| Formula | Case | Method | Result |
|---|---|---|---|
| SiHCl$_3$ adsorbate on a fluorinated α-Al$_2$O$_3$(0001) slab, 15.3 bridging F atoms/nm² | molecular adsorbate, areal density 0.73 nm⁻² | r2SCAN+rVV10 | shortest nonbonded distance from adsorbate Cl to surface F 3.24 Å; largest change in Si-H bond length on adsorption 0.000 Å; largest change in Si-Cl bond length on adsorption 0.000 Å |
| atomic Cl adsorbed on fluorinated anatase TiO2(101), with 5.2 terminal F and 5.2 bridging F per nm² | coverage 0.86 per nm² | r2SCAN+rVV10 | shortest nonbonded distance from adsorbate Cl to surface F 2.85 Å |
| atomic Cl adsorbed on fluorinated MgO(111), with 13.1 bridging F per nm² | θ = 1.09 nm⁻² | r2SCAN+rVV10 | shortest nonbonded distance from adsorbate Cl to surface F 2.64 Å |
| SiCl$_4$ adsorbed on fluorinated rutile GeO$_2$(110) with 5.6 terminal and 5.6 bridging F per nm² | molecular adsorbate, areal density 0.93 nm⁻² | r2SCAN+rVV10 | shortest nonbonded distance from adsorbate Cl to surface F 3.18 Å; largest change in Si-Cl bond length on adsorption 0.006 Å |